Simulation summary

alpha-gallium nitride, complex formed by substitutional scandium on the gallium site and substitutional iron on the gallium site, charge +1, spin 2, about C1 symmetry, nucleus: Ga with 4 N at 1.93 to 1.99 Å, 3.19 Å from the atom with the most spin / r2SCAN on HSE06 geometries / nuclear quadrupole coupling constant (NQCC) of gallium-69: 14.3 MHz / Voronoi spin population of the atom: 0.013 electrons
monoclinic gallium(III) oxide, substitutional vanadium on the gallium site, charge +1, spin 1/2, on the Ga site with 6 O at a mean 2.00 Å, about Cs symmetry, nucleus: Ga with 6 O at 1.92 to 2.15 Å, 3.15 Å from the atom with the most spin, mean of 2 alike / HSE06 / nuclear quadrupole coupling constant (NQCC) of gallium-69: 12.5 MHz / EFG asymmetry parameter η: 0.39 / Voronoi spin population of the atom: 0.000 electrons